| crystal | symmetry | case | functional | remark | result |
|---|---|---|---|---|---|
| gas-phase reaction W(NtBu)2(OtBu)2 → W(NtBu)2(OH)(OtBu) + Me2C=CH2 | - | - | ωB97M-V//PBE0-D3(BJ) | not checked against measurements | ΔH_rxn at 298 K 76.4 kJ mol⁻¹; free energy change ΔG for the reaction at 298 K, 1 bar 17 kJ mol⁻¹; free energy change ΔG for the reaction at 500 K, 1 bar -26 kJ mol⁻¹; free energy change ΔG for the reaction at 700 K, 1 bar -70 kJ mol⁻¹ |
| adlayer of TaCp on Al-terminated Al3Ta(110) | - | 1.4 nm² cell | RPBE//rev-vdW-DF2 | not checked against measurements; lies above a mixture of thinner and denser layers in rev-vdW-DF2 | mean energy of formation per adsorbate from Ta(s), CH4(g) and H2(g) at 2.2 per nm² 6.00 eV; mean energy of formation per adsorbate from Ta(s), CH4(g) and H2(g) at 3.6 per nm² 6.49 eV |
| dissociation of ZrFCl2⁻ into ZrCl2 and F⁻ in the gas phase | - | - | ωB97M-V//ωB97X-D3(BJ) | not checked against measurements; a ground state's spin is unsure | dissociation energy (T = 0 K) 4.80 eV |
| amorphous MoO3, OH coverage 4.1 nm⁻² (native MoOx model) | - | reaction Ru(tmm)(CO)3 → Ru(tmm)(CO)2* + CO (Ru(tmm)(CO)3 = tricarbonyl(trimethylenemethane)ruthenium) at a full inhibitor layer of (dimethylamino)trimethylsilane (bound by SiMe3(NMe2) + H* → SiC3H9* + C2H7N; 2.7 per nm²), less one molecule per cell,, 1.46 nm² cell | HSE06-D3(BJ)//r²SCAN+rVV10 | not checked against measurements; from a constrained structure, not a true saddle; one patch of a glass that a learned potential made | ETS relative to the separated reactants 1.31 eV; ETS(inhibited) − ETS(uninhibited), each at its best site -0.01 eV |
| gaseous [WMe5]2 | - | - | PBE0-D3(BJ) | - | permanent electric dipole moment 2.43 D; highest occupied molecular orbital eigenvalue, ε_HOMO -5.84 eV; theoretical HOMO–LUMO gap 3.62 eV; ZPE 959.5 kJ mol⁻¹; molar entropy under standard conditions of pressure, 298 K 621 J/(mol K); harmonic wavenumber of the strongest infrared band 497 1/cm |
| α-cristobalite SiO2(101) with a single-silanol density of 4.9 nm⁻² | - | band of the O-H stretch of OH bonded to Si (2 modes per cell) at the reacting site before the step Mo(CO)6 → Mo(CO)5* + CO, 1.6 nm² cell | DFT-PBEsol | - | mean bond distance of the stretching bonds 0.979 Å |
| Cu2O(100) slab with 5.6 bridge-bonded OH per nm² (native Cu oxide model) | - | reaction Ru(acac)2(CO)2 → Ru(acac)(CO)2* + acac* (Ru(acac)2(CO)2 = bis(acetylacetonato)dicarbonylruthenium), 1.43 nm² cell, gas at 10 Pa | transition-state theory on r²SCAN+rVV10 | this method missed its lab check on sticking probabilities; a lower path may exist; the product can fall back, so it assumes a further step that takes 1 s; with estimated vibrations | common logarithm of the net per-site reaction rate in s⁻¹ at 150 °C, competition from other reactions ignored -12.0; common logarithm of the net per-site reaction rate in s⁻¹ at 250 °C, competition from other reactions ignored -12.8; common logarithm of the net per-site reaction rate in s⁻¹ at 350 °C, competition from other reactions ignored -13.4; common logarithm of the net per-site reaction rate in s⁻¹ at 450 °C, competition from other reactions ignored -13.9 |
| step SiCl2N(C(CH3)(NCH(CH3)2))(CH(CH3)2)(ad) → MeC(NiPr)2(ad) + SiCl2(ad) at the Ni-terminated (100) face of δ-phase Ni2Si (axis convention b < a < c) | - | iPr-amd: N,N'-diisopropylacetamidinate | rev-vdW-DF2 | not checked against measurements | reaction energy at infinite separation of the adsorbed species -0.16 eV |
| Ru(Me-amd) adsorbed on Ru(10-15) | - | Me-amd: N,N'-dimethylacetamidinate | rev-vdW-DF2 | - | shortest Ru_ads–Ru_surf distance 2.45 Å; closest N(ads)–Ru(surf) contact 2.10 Å; largest C-N bond length inside the adsorbate 1.48 Å; adsorbate C–C bond length 1.50 Å; Ru-N bond length of the adsorbed species 2.14 Å |
| adsorbed CH3CO2H on the bare (110) facet of NiAl | - | coverage 1.08 per nm², intact | r²SCAN+rVV10 | this method missed its lab check; at best metastable, as a reacted form is lower in r2SCAN+rVV10 | adsorption energy, defined as E(adsorbate/surface) − E(surface) − E(free adsorbate) -0.96 eV |
| nitrogen on the oxygen sublattice at the 90-degree head-to-tail (011) domain wall in Pca21-phase HfO2 | - | a twin that exchanges b and c, by the operation (a,c,b), charge -1, defect at (0.25, 0.75, 0.25) of the non-polar parent's cell, O site 3-fold in one domain and 4-fold in the other, one defect per 74 Å² of wall, wall moving with oxygen staying in its cation tetrahedron | r²SCAN+rVV10 | not checked against measurements; the periodic cell distorts the wall's potential step; the wall slides freely from some places; uncorrected for its images' field, which can attract the wall | overall energy barrier for the domain wall to pass the defect, easier direction 0.147 eV; highest overall energy barrier for domain-wall motion past the defect in the harder direction 0.568 eV |
| amorphous Si3N4 with surface densities of 4.3 NH2 and 4.3 NH per nm² | - | reaction N-H* + Mo(cht)(CO)3 → N-Mo(CO)3(cht·H)* (Mo(cht)(CO)3 = tricarbonyl(cycloheptatriene)molybdenum), 1.16 nm² cell, gas at 10 Pa | transition-state theory on r²SCAN+rVV10 | this method missed its lab check on sticking probabilities; a higher saddle may lie on the way; a lower path may exist; its edge-sharing tetrahedra may be unusually reactive; one patch of a glass that a learned potential made; the slab has a lower form; with estimated vibrations | log10(ν / s⁻¹) of the reaction out of the adsorbed state at 250 °C 12.2; decadic logarithm of the rate coefficient in s⁻¹ for reaction out of the adsorbed state at 250 °C -4.3 |
| reaction Co(CH3CH(CH3)NCHCNCH(CH3)CH3)(iPr-dad)* → Co(iPr-dad)* + CH3CH(CH3)NCHCNCH(CH3)CH3* on Co/Si-terminated CoSi(100) | - | iPr-dad: 1,4-diisopropyl-1,4-diazabutadiene | rev-vdW-DF2 | this method missed its lab check; the saddle has no imaginary mode on a rigid slab; close to its periodic image, so may depend on the cell's size; the barrier may be too low, as DFT didn't follow the whole path | energy barrier for the surface reaction from the adsorbed initial state 0.79 eV |
| the gas-phase reaction Te(OiPr)2 → TeH(OiPr) + Me2CO | - | - | PBE0-D3(BJ) | not checked against measurements | single-step enthalpy barrier at 298 K 167.0 kJ mol⁻¹; molar entropy of activation for one step at 298 K and 1 bar 6 J/(mol K) |
| Al2O3(0001) (α phase, clean surface) | - | C atom (bonded to H and 2 C) of intact adsorbed thiophene, coverage 0.73 per nm² | r²SCAN ΔSCF on r²SCAN+rVV10 geometries | its lab check passed, but had no case like this | C 1s binding energy (referenced to the vacuum level of the adsorbate-free surface, calibrated to one measured line) 290.56 eV |
| (O2)_i in a-InGaZnO4 (3 K/ps quench) | - | mean over sites beside voids, Fermi level at the conduction band minimum, against O2 gas | DFT-r2SCAN | a learned potential made the glass; not checked against measurements, and a related check on crystals missed; without dispersion | energy required to form the defect in charge state 0 0.69 eV; energy required to form the defect in charge state -1 0.26 eV; energy required to form the defect in charge state -2 0.03 eV |
| reaction Co(Me-amd)* + H* → Co* + HMe-amd* on Si-terminated CoSi2(111) | - | HMe-amd: N,N'-dimethylacetamidine, Me-amd: N,N'-dimethylacetamidinate | harmonic transition-state theory on optB88-vdW//rev-vdW-DF2 | the same calculation in rev-vdW-DF2 missed its lab check on barriers; only an estimate, as no saddle converged | log10 of the forward rate coefficient in s⁻¹ per surface site at 200 °C, for unit coverages of the reactants 0.6; log10 of the forward rate coefficient in s⁻¹ per surface site at 300 °C, for unit coverages of the reactants 2.8; log10 of the forward rate coefficient in s⁻¹ per surface site at 400 °C, for unit coverages of the reactants 4.3; log₁₀(k_−1/s⁻¹), reverse step, per site with θ = 1 for each reacting adsorbate, T = 300 °C 9.3 |
| MoO2(NH3)* → MoO(NH2)(OH)* on the Mo/N-terminated β-Mo2N(001) surface | - | - | r²SCAN+rVV10//rev-vdW-DF2 | the same calculation in rev-vdW-DF2 missed its lab check | energy barrier for the surface reaction from the adsorbed initial state 1.20 eV |
| monoclinic ZrO2 | P21/c | Li on Zr's site, net spin 1 μB at charge -2 and 0 μB at charge -3 | DD-r²SCAN | one charge is never the lowest (negative U); such barriers missed their lab check, and real ones can be far lower | ΔEb for electron capture, q = -2 (classical, from potential energy curves along the configuration coordinate) 1.35 eV |
| amorphous Ga-Zn oxide (Ga:Zn = 1:5) | - | O atom (neighbours Zn at 1.95 Å (which has 4 O), Zn at 1.95 Å (4 O), Ga at 2.08 Å (4 O), Zn at 2.11 Å (5 O); 3.87 Å from the defect) at an O vacancy holding one H (charge -1; as H on metal; the missing O was bonded to 1 Ga and 3 Zn; nearest metals Zn at 1.4 Å, Zn at 1.9 Å, Zn at 2.0 Å, Ga at 2.3 Å and Zn at 3.3 Å) | r²SCAN ΔSCF | not checked against measurements; a learned potential made the glass; it may ionize in a larger cell; metals trap two of the electrons, and in HSE06 such forms are almost never as stable as charge +1; without the cell's charged background, about 0.2 eV higher per unit of positive charge | O 1s core-level binding energy shift relative to the O average in the defect-free film -1.14 eV |
| Si-substituted wurtzite AlN (cation-site fraction 6.25%) with compensating cation vacancies (cation-site fraction 2.08%) | - | (0001) film at -1% biaxial strain, one quasi-random Al44Si3N48 cell | DFT (LDA) | not checked against measurements | longitudinal sound velocity v33^D 11.09 km/s |
| titanium monoaluminide | P4/mmm | freestanding 3.05-nm-thick (001)-oriented thin film, indices of the four-atom cell, 15 atomic layers, both faces Al-terminated | DFT-r2SCAN | this method missed its lab check on elements' work functions | WF 4.04 eV |
| B + Au system (two neutral atoms in free space) | - | lowest electronic state found, classical scattering by the repulsive part of the potential, by centre-of-mass energy | scalar-relativistic ωB97M-V | not checked against measurements | diffusion cross-section Q⁽¹⁾ at E = 100 eV 2.60 Å²; diffusion cross-section Q⁽¹⁾ at E = 300 eV 1.56 Å²; diffusion cross-section Q⁽¹⁾ at E = 1000 eV 0.757 Å²; diffusion cross-section Q⁽¹⁾ at E = 3000 eV 0.344 Å² |
| Zn:ZrO2 in the antipolar Pbca phase, 3.12 cation% Zn, with compensating V_O on 1.56% of O sites | - | stress-free, one quasi-random Zr31ZnO63 cell | r²SCAN+rVV10 | - | volume per cation 33.64 Å3 |